Calculated properties

## MgBeSe2 (space group I-42d)
r2SCAN+D3(BJ)-ATM results
effective mass of electrons: 0.38 m_e

## HgZnS2 (space group Pna21), +1% biaxial strain in the (001) plane
Stillinger-Weber (force field) results
volume: 22.5 Å³ per atom